Computed values

formula; space group; method; result
TlPd5Si; P4/mmm; r2SCAN meta-GGA; magnetic moment 0.00 μB/atom
Cu3AuIn; Pnma; r2SCAN meta-GGA; calculated band gap 0.00 eV
Hf3GeN; Cmcm; r2SCAN meta-GGA; formation energy -1.24 eV/atom
HfZrO4; P21/c; r2SCAN meta-GGA; volume 12.7 Å³/atom